Computed values

DFT-r2SCAN predicts that CaAgAs [P6̄2m, No. 189] has a maximum zone-centre vibrational frequency of the computational cell of 237.3 1/cm. r2SCAN+rVV10 predicts that MgSnGe₄O₆ [Pmm2, No. 25] has an orientationally averaged effective hole mass (harmonic average) of 0.805 mₑ. DFT-PBE predicts that Zr₃C₂ [R3m, No. 160] (remark: doubtful: the average over energy may be far from the value at the Fermi level itself, and can even change the other way) has a DOS within ~0.4 eV of EF of 0.445 states/eV per atom. vdW-DF-cx gives the (11-20) surface of Ni4InSb [P-6m2] (6.3 Å film) (remark: doubtful: it includes the strain energy of another functional's geometry) a specific surface energy of 1.44 J/m2. DFT-PBEsol predicts that YInSi₂O₇ [C2, No. 5] has a ⟨ε∞⟩ of 3.380 and a long-wavelength index of refraction (isotropic average) of 1.838. PBE+D3(BJ) predicts that MgSiO₃ [C2/m, No. 12] has an orientationally averaged effective hole mass (harmonic average) of 2.571 mₑ. DFT-PBE predicts that a (11-20) film of Al4PAs2Sb (about 8 Å thick (on the ordered crystal's own axes)) has a computed band gap of 0.96 eV. DFT (LDA) gives the (101̄0) surface of hexagonal MnTe (slab thickness = 3.7 Å) (remark: not the ground state; doubtful: it includes the strain energy of another functional's geometry) a specific surface energy of 0.79 J/m2. AM05 gives the V_N⁰ defect in zinc-blende GaN (32 atoms per supercell) (remark: doubtful) a net spin magnetic moment per cell of 0.352 Bohr magnetons and a largest on-site spin moment of 0.040 Bohr magnetons. DFT-r2SCAN gives Pb substituting for In (site 1 of 4) in In4AlSb5 [Cm] (1 in 12) (remark: doubtful) an energy of substitution of 0.96 eV. DFT-PBEsol gives a neutral Ge-on-Si antisite in WGeSi [I4mm] (27-atom cell) a DOS within ~0.4 eV of EF of 0.203 states/eV per atom. DFT-PBE predicts that the (111) surface of Cu3Au-type VPt₃ (slab thickness = 11.3 Å) has a DOS within ~0.2 eV of EF of 1.126 states/eV per atom, an electron spin polarization in an energy window around EF of 60.64 % and a largest on-site spin moment of 1.374 Bohr magnetons. PET-MAD-S 1.6+D3(BJ) (machine-learned potential) gives Ge₃Hf₃N₈ [C2, No. 5] an atomic volume of 12.3 Å3/atom. SCAN predicts that the In_Ge defect in Pd₂GeSi [Pmn2₁, No. 31] (25% In doping) has a DOS within ~0.4 eV of EF of 0.252 states/eV per atom. optB88-vdW predicts that the V_N⁰ defect (next to 3 Hf and 3 Ti) in Hf₂Ti₂CN₃ [R3̄m, No. 166] (relative to the pure elements, supercell of 32 atoms) (remark: doubtful: it includes the strain energy of another functional's geometry) has a formation energy E_f of 3.50 eV. optB88-vdW gives InGa₂Al₃As₆ [Cm, No. 8] (remark: doubtful: it includes the strain energy of another functional's geometry) an enthalpy of formation of -0.44 eV/atom. DFT-PBE gives VNbCN [R3m, No. 160] a unit cell dimension a of 3.060 Å and a cell length c of 14.90 Å. MS2 gives In2GaB3N3P3 [P31m] a computed band gap of 0.32 eV. DFT (LDA) gives the (112̄0) surface of Cd₂SeTe [P3m1, No. 156] (slab thickness = 6.7 Å) a computed band gap of 1.73 eV. DFT-PBEsol predicts that the (100) surface of ZrSiS [P4/nmm, No. 129] (slab thickness = 7.0 Å) has a specific surface energy of 1.72 J/m2. WC predicts that the (010) surface of Ge₂Sb₂Te₅ [Cm, No. 8] (slab thickness = 6.1 Å) has an ionization energy of 4.52 eV. DFT-PBEsol gives a neutral Bi-on-Te antisite (next to 3 Bi) in a sheet of GeBiSbTe4 (28-atom cell) (remark: doubtful) an electron work function of 5.11 eV. DFT-PBEsol gives the V_In⁰ defect in ScPtIn [P31m, No. 157] (27 atoms per supercell) a DOS within ~0.4 eV of EF of 0.601 states/eV per atom. EAM (force field) predicts that the (110) surface of Fe₂PtNi [Pmmm, No. 47] (slab thickness = 8.5 Å) has a specific surface energy of 2.13 J/m2.